First-principles data

At the DFT (PBEsol) level, Ta [Im-3m] (under biaxial strain of -1% in the (111) plane) shows a 300 K lattice-scattering resistivity in the basal plane of 12.42 μΩ cm, a ρph(300 K) along c of 12.38 μΩ cm, an electron-phonon coupling parameter of 0.956 and an electronic MFP λe (T = 300 K) of 3.668 nm. In the lab, unstrained Ta (Im-3m) shows a resistivity of 12.45 μΩ cm (293 K) and an electron–phonon coupling constant of 0.69 (empirical, from tunnelling, Tc and specific heat). In the lab, unstrained Ta (bcc, Im-3m) shows a resistivity of 12.5 μΩ cm (293 K).
At the WC level, L10 FeNi ([100] axis strained uniaxially by -1.5%) (remark: doubtful) shows a ⟨vF⟩ of 4.429 10⁵ m/s.